[r²SCAN+rVV10] C5H6F6O2 in P1, #1: formation energy from the elements = -1.03 eV/atom
[r²SCAN+rVV10] In11Se16 in P-4m2, #115: formation energy from the elements = -0.66 eV/atom
[r²SCAN] La2ScMg6 in P6/mmm, #191: formation energy from the elements = -0.07 eV/atom
[r²SCAN] Na3ScAs2Se6 in C2/m: formation energy from the elements = -1.00 eV/atom
[r²SCAN+rVV10] LiInPaSe3 in P21/m, #11: formation energy from the elements = -1.19 eV/atom
[r²SCAN+rVV10] Rb3NaTe2 in Ibam: formation energy from the elements = -1.16 eV/atom
[r²SCAN+U+rVV10] Cs6Co3Br14 in P1, #1: formation energy from the elements = -1.29 eV/atom
[r²SCAN] HfIrCu in Cmcm: formation energy from the elements = -0.68 eV/atom
[r²SCAN] Mg2In8Bi in P4/mmm, #123: formation energy from the elements = -0.02 eV/atom
[r²SCAN] Zn3GaAl12 in P4/mmm, #123: formation energy from the elements = 0.04 eV/atom
[r²SCAN+U+rVV10] Cs3Ag2CoCl9 in P-3m1, #164: formation energy from the elements = -1.41 eV/atom
[r²SCAN] LaUCd2Sb2O2 in P4mm, #99: formation energy from the elements = -1.71 eV/atom
[r²SCAN] SrMgRuGa2 in P4/mmm, #123: formation energy from the elements = -0.38 eV/atom
[r²SCAN] TlCu2MnS4 in I-42m, #121: formation energy from the elements = -0.51 eV/atom
[r²SCAN] Sr2Au5Ga4 in Fmmm, #69: formation energy from the elements = -0.52 eV/atom
[r²SCAN] FrZnH3 in P21/c, #14: formation energy from the elements = -0.21 eV/atom
[r²SCAN] AgAu15In4 in P4/mmm: formation energy from the elements = -0.10 eV/atom
[r²SCAN+rVV10] SbPO4 in Pnma: formation energy from the elements = -2.06 eV/atom
[r²SCAN] Ta5Nb2V in Pbam, #55: formation energy from the elements = 0.01 eV/atom
[r²SCAN+rVV10] C24H12Br2O6 in P-1: formation energy from the elements = -0.07 eV/atom
[r²SCAN] Mg3ReN4 in Pmn21, #31: formation energy from the elements = -0.77 eV/atom
[r²SCAN] Hf5MoZn4 in P4/mmm, #123: formation energy from the elements = -0.23 eV/atom
[r²SCAN] Ti2MoRh in P4/mmm, #123: formation energy from the elements = -0.55 eV/atom
[r²SCAN] Ca2MgCu4 in I4/mcm: formation energy from the elements = -0.05 eV/atom
[r²SCAN+rVV10] Ag3TcCl7 in Cm, #8: formation energy from the elements = -0.80 eV/atom
[r²SCAN+U] ZnVP2O7 in P-1: formation energy from the elements = -2.34 eV/atom
[r²SCAN] YMgZr in Pmmn: formation energy from the elements = 0.03 eV/atom
[r²SCAN+rVV10] C9H10AgNO3 in P21, #4: formation energy from the elements = -0.29 eV/atom
[r²SCAN] Rb2MgZn3F12 in R-3m, #166: formation energy from the elements = -2.64 eV/atom
[r²SCAN+rVV10] La6SeCl8 in R-3, #148: formation energy from the elements = -2.30 eV/atom
[r²SCAN+rVV10] NaAcPo2 in R-3m, #166: formation energy from the elements = -1.39 eV/atom
[r²SCAN+rVV10] C12H13N3O6 in P21: formation energy from the elements = -0.26 eV/atom